We ran ωB97M-V//r2SCAN+rVV10 on the reaction O-H* + Si3H8 → O-SiH(SiH3)2* + H2 on amorphous SiO2 with a methylated surface, used as a model of SiOCH, having 2.8 Si-CH3 and 1.4 OH per square nanometer (in-plane cell area 1.45 nm²) (remark: r2SCAN+rVV10 missed its lab check on barriers; one patch of a glass that a learned potential made; the slab may have a lower form) and found that its activation barrier (from the adsorbed state) is 1.76 eV and its transition-state energy (relative to the separated reactants) is 1.19 eV.